DFT results

[DFT-r2SCAN] Pb(OH)3 (P1): atomic volume = 10 Å³ per atom